- low quartz (silica), Cu_i–C_Si pair, charge 0, spin 1/2, about C2 symmetry, nucleus: O with 1 C at 1.28 Å and 1 Si at 1.67 Å, 2.82 Å from the atom with the most spin, mean of 2 alike: DD-PBE0 on HSE06 geometries (remark: the sign means little, as η is near 1) e²qQ/h for ¹⁷O -7.66 MHz
- monoclinic HfO2 (space group P21/c), P on Hf's site, charge 0, spin 1/2, about C1 symmetry, nucleus: O with 3 Hf at 2.09 to 2.16 Å, 2.65 Å from the atom with the most spin: r²SCAN on HSE06 geometries (remark: this charge is never the stable one) e²qQ/h for ¹⁷O 0.81 MHz, Voronoi atomic spin population ρ 0.044 electrons
- alpha-Al2O3 (space group R-3c), C on Al's site next to N on O's site, charge +1, spin 1/2, about C1 symmetry, nucleus: O with 4 Al at 1.83 to 1.97 Å, 2.66 Å from the atom with the most spin: r²SCAN on HSE06 geometries (remark: this charge is never the stable one) e²qQ/h for ¹⁷O 2.23 MHz, Voronoi atomic spin population ρ 0.032 electrons
- sinoite (disilicon dinitride oxide), H_i–P_Si pair, charge +1, spin 1/2, about C1 symmetry, nucleus: O with 2 Si at 1.62 Å, 2.44 Å from the atom with the most spin: r²SCAN on HSE06 geometries (remark: this charge is never the stable one) e²qQ/h for ¹⁷O -5.08 MHz, Voronoi atomic spin population ρ 0.022 electrons
- tetragonal STO, point defect V_Sr, charge -1, spin 1/2, about C1 symmetry, nucleus: O with 2 Ti at 1.88 to 2.07 Å and 2 Sr at 2.65 to 2.71 Å, 2.74 Å from the atom with the most spin, mean of 2 alike: DD-PBE0 on HSE06 geometries (remark: this charge is never the stable one; some of the distortion may be the host's own; the sign means little, as η is near 1) e²qQ/h for ¹⁷O -1.06 MHz
- HZO (space group No. 7), point defect La_Zr, polar orthorhombic phase, Hf and Zr in alternate (001) planes, charge 0, spin 1/2, about C1 symmetry, nucleus: O with 1 Zr at 2.12 Å, 2 Hf at 2.13 to 2.24 Å and 1 La at 2.44 Å, 4.67 Å from the atom with the most spin: r²SCAN on HSE06 geometries (remark: a lower, rearranged state exists) e²qQ/h for ¹⁷O -1.53 MHz, Voronoi atomic spin population ρ 0.023 electrons
- IGZO (space group No. 10), V_Zn–Ga_Zn pair, Ga and Zn ordered in rows, charge 0, spin 1/2, about Cs symmetry, nucleus: O with 3 In at 2.22 Å, with the most spin: r²SCAN on HSE06 geometries (remark: this charge is never the stable one) e²qQ/h for ¹⁷O -10.6 MHz, Voronoi atomic spin population ρ 0.696 electrons
- HfSiO4 (space group I41/amd), Al on Si's site, charge +1, spin 1, about C2 symmetry, nucleus: O with 1 Si at 1.63 Å and 2 Hf at 2.13 to 2.27 Å, 2.79 Å from the atom with the most spin, mean of 2 alike: r²SCAN on HSE06 geometries (remark: a lower, rearranged state exists) e²qQ/h for ¹⁷O -2.30 MHz, Voronoi atomic spin population ρ 0.036 electrons
- β-Ga2O3 (space group C2/m), Co on Ga's site, charge +1, spin 1/2, on the Ga site with 6 O at a mean 2.00 Å, about Cs symmetry, nucleus: O with 1 Co at 1.87 Å and 2 Ga at 1.87 to 1.99 Å, 1.87 Å from the atom with the most spin, mean of 2 alike: DD-PBE0 on HSE06 geometries (remark: the sign means little, as η is near 1) e²qQ/h for ¹⁷O 6.88 MHz
- monoclinic ZrO2 (space group P21/c), N on O's site, charge +2, spin 1/2, on the O site with 3 Zr at a mean 2.09 Å, about C1 symmetry, nucleus: O with 3 Zr at 2.07 to 2.18 Å, 2.63 Å from the atom with the most spin: r²SCAN on HSE06 geometries (remark: the sign means little, as η is near 1) e²qQ/h for ¹⁷O 0.47 MHz
- anatase titanium dioxide (space group No. 141), point defect N_O, charge 0, spin 1/2, about C2v symmetry, nucleus: O with 3 Ti at 1.93 to 1.99 Å, 2.75 Å from the atom with the most spin, mean of 4 alike: r²SCAN on HSE06 geometries (remark: this charge is never the stable one) e²qQ/h for ¹⁷O -0.80 MHz, Voronoi atomic spin population ρ 0.039 electrons
- zircon (ZrSiO4), point defect V_Si, charge -3, spin 1/2, about Cs symmetry, nucleus: O with 2 Zr at 1.91 to 1.98 Å, 2.62 Å from the atom with the most spin: r²SCAN on HSE06 geometries (remark: this charge is never the stable one) e²qQ/h for ¹⁷O 1.94 MHz, Voronoi atomic spin population ρ 0.019 electrons